Calculated properties

| compound | space group | method | remark | LO phonon at Γ [cm⁻¹] | observed |
|---|---|---|---|---|---|
| brucite (magnesium hydroxide) | - | BLYP | the highest of several in any direction | 3742 | - |
| ZnCo2O4 | Fd-3m | PBEsol | the highest of several | 649 | - |
| rock-salt ytterbium monosulfide | - | revPBE | the same as its TO mode, since it is a metal in this method | 200 | zone-centre LO phonon = 272 cm⁻¹ (300 K) |
| sellaite (magnesium fluoride) | - | r2SCAN+D3 | the highest of several in any direction | 632 | - |